| Compound | Space group | System | Functional | Surface formation energy [J/m^2] |
|---|---|---|---|---|
| SrAu2Zn2 (100) | P4/nmm, tetragonal | 6.8 Å film | GGA-PBEsol | 0.84 |